{"compound": "Co8Ta3Ti", "space_group": "P-4m2, #115", "system": "neutral Ti-on-Ta antisite defect (next to 12 Co and 4 Ta), 24-atom supercell, elemental reference states", "method": "r2SCAN", "defect formation energy [eV]": -0.23}
{"compound": "Ga4Al3As6Sb", "space_group": "Cm", "method": "PBE0-1/3", "computed widest gap near the Fermi level [eV]": 1.965, "computed gap between filled and empty levels [eV]": 1.965}
{"compound": "Ag2AuIn", "space_group": "P-3m1, #164", "method": "PBEsol", "elastic constant C13 [GPa]": 87.69, "elastic constant C33 [GPa]": 163.6, "elastic constant C44 [GPa]": 30.44, "Poisson's ratio (Hill average)": 0.410, "longitudinal speed of sound in a polycrystal [km/s]": 3.288, "transverse speed of sound in a polycrystal [km/s]": 1.285}
{"compound": "MgRhSi2", "space_group": "Cmcm, #63", "system": "(010) surface plane, 17.9 Å thin film", "method": "r2SCAN+D3(BJ)-ATM", "surface energy [J/m2]": 1.40}
{"compound": "AgCu6", "space_group": "R-3, #148", "method": "r2SCAN+SOC", "density of states within about 0.2 eV of the Fermi level [states/eV per atom]": 0.297}
{"compound": "TaNb5Co4Cu2", "space_group": "I4/mmm", "method": "r2SCAN", "volume [Å³/atom]": 14.2}
{"compound": "CrMo8", "space_group": "I4/mmm, #139", "method": "PBEsol", "bulk modulus [GPa]": 278}
{"compound": "Ge4Pd7PtSi4", "space_group": "Cm, #8", "system": "far configuration", "method": "PBEsol", "density of states within about 0.4 eV of the Fermi level [states/eV per atom]": 0.266, "interaction energy of the pair (negative for attraction) [eV]": -0.071}